## Ta2VTe2 (I4/mmm)
r2SCAN+rVV10 results
net spin moment: 0.00 Bohr magnetons per atom

## TiSnO4 (Cmmm)
r2SCAN results
K0: 221 GPa

## Ba6In2Al10O23(O2) (C2)
HSE06 results
calculated direct band gap: 5.06 eV
calculated band gap with SOC: 5.03 eV

## CsK5Mg6F18 (C2/m)
r2SCAN+rVV10 results
formation energy from the elements: -3.60 eV/atom

## Bi2MgO6 (P-31m)
r2SCAN results
ρ_calc: 7.73 g/cm3
E_compound − E_competing phases: 123 meV/atom
atomisation energy per atom: 3.84 eV/atom

## Bi14Mg3Ni5As2O48 (P2)
r2SCAN+U results
formation energy from the elements: -1.25 eV/atom

## CaNi2Ga (Pmma)
r2SCAN results
formation energy from the elements: -0.35 eV/atom

## Na2Sr4(O2)5 (P-1)
r2SCAN results
K0: 56 GPa

## TiMnGe (P-62m)
r2SCAN results
modulus of rigidity (G): 76 GPa
Young's modulus: 186 GPa

## NaAlTe2 (Pna21)
r2SCAN+rVV10 results
calculated bandgap: 2.75 eV

## (11-1) Tl2Ba5Mn5(SO4)12 surface (P1)
r2SCAN+U results
remark: may be polar
surface energy: 0.45 J/m2

## rhombohedral potassium niobate (R3m), ion: O, by: vacancy, directions: 3
r2SCAN (on a learned potential's structures, which DFT didn't relax again where its forces were small, with any size correction from that potential's own relaxations) results
activation barrier for oxygen vacancy migration in three dimensions: 0.50 eV